Computed values

According to r2SCAN shifted to the HSE06 gap, monoclinic PdSeO4 (space group C2/c, No. 15) has an onset of direct absorption at 1 per μm of 3.49 eV, a computed onset above band gap of 0.18 eV, an onset of direct absorption at 10 per μm of 3.58 eV, a direct absorption at 589 nm of 0.00 per μm and an efficiency of an ideal solar cell 0.5 μm thick by direct absorption of 1.3 %. According to r2SCAN+U, Sr4Fe3RuO12 (space group P4/mmm) has a nearest neighbours (Fe–O) of 1.89 Å, a nearest neighbours (Ru–O) of 1.92 Å and a nearest neighbours (Sr–O) of 2.71 Å. At the r2SCAN level, monoclinic InZn3Sr2 (space group Cm, No. 8) shows a formation energy of -0.3 eV per atom. At the r2SCAN level, hexagonal Ir3Ni2Ca (space group P6/mmm, No. 191) shows a mean Bader charge (Ca) of 1.45 e, a mean Bader charge (Ni) of 0.09 e and a mean Bader charge (Ir) of -0.54 e.